substitutional C on the Si site near the interface of SiO2 on the polar faces of 4H-SiC, model 3, 1.6 Å from the SiO2/4H-SiC(000-1) interface (C face, interface 2), on the SiC side, site bonded to 4 C by HSE06 (remark: one site in one model; a metastable level; this method missed its lab check) => thermodynamic charge-state transition energy (+2/+1) measured from the valence band top of 4H-SiC 0.15 eV, (+2/+1) level below E_C of 4H-SiC 2.99 eV, E_t − E_v (+2/+1), a-SiO2 2.81 eV, (+2/+1) charge transition level below the CBM of amorphous SiO2 4.67 eV, thermodynamic charge-state transition energy (+1/0) measured from the valence band top of 4H-SiC 0.14 eV, (+1/0) level below E_C of 4H-SiC 2.99 eV